- Cd$_2$CoPtN [P4/mmm]: PET-OMat-S (machine-learned potential) min. optical phonon freq. at Γ (imag. as negative) -37.04 cm⁻¹
- Zr$_2$VMnGe$_2$ [P$\bar{4}$m2]: DFT (PBEsol) (remark: doubtful) min. optical phonon freq. at Γ (imag. as negative) 88.52 cm⁻¹
- Ti$_2$FeIr [P4/mmm]: SevenNet-l3i5 (machine-learned potential) min. optical phonon freq. at Γ (imag. as negative) 68.64 cm⁻¹
- Pt$_{10}$PbGe [Pmmm]: PET-MAD-S 1.6 (machine-learned potential) min. optical phonon freq. at Γ (imag. as negative) 36.59 cm⁻¹
- ZnInPSe [R3m]: DFT (PBEsol) min. optical phonon freq. at Γ (imag. as negative) 51.66 cm⁻¹
- LaYTa2O8 [C2]: MACE-MPA-0 (machine-learned potential) min. optical phonon freq. at Γ (imag. as negative) 96.56 cm⁻¹
- Rb2TeCl4I2 [I4/m]: DFT (r2SCAN) min. optical phonon freq. at Γ (imag. as negative) 30.53 cm⁻¹
- CoNi2Cd [P4/mmm]: PET-OMat-S (machine-learned potential) min. optical phonon freq. at Γ (imag. as negative) 99.91 cm⁻¹
- ScAsS4 [I-4]: DFT (r2SCAN) min. optical phonon freq. at Γ (imag. as negative) 79.06 cm⁻¹
- Pd$_2$AgCu$_3$ [P4/mmm]: DFT (PBEsol) min. optical phonon freq. at Γ (imag. as negative) 106.3 cm⁻¹
- YLuIn$_2$O$_6$ [P$\bar{3}$m1]: MACE-MPA-0 (machine-learned potential) min. optical phonon freq. at Γ (imag. as negative) -58.47 cm⁻¹
- Sn$_2$Zn$_3$Se$_3$Te$_2$ [R$\bar{3}$m]: PET-MAD-S 1.6 (machine-learned potential) min. optical phonon freq. at Γ (imag. as negative) -31.67 cm⁻¹
- GeH$_3$Cl [Cmc2$_1$]: HSE06+D3 min. optical phonon freq. at Γ (imag. as negative) 44.53 cm⁻¹
- CaCuBi [Pnma]: PET-OMat-S (machine-learned potential) min. optical phonon freq. at Γ (imag. as negative) 27.67 cm⁻¹
- Sr2Mg5Si3 [P4mm]: PET-MAD-S 1.6 (machine-learned potential) min. optical phonon freq. at Γ (imag. as negative) 79.44 cm⁻¹
- LaSi4C4 [P-6m2]: PET-OMAD-S (machine-learned potential) min. optical phonon freq. at Γ (imag. as negative) -207.3 cm⁻¹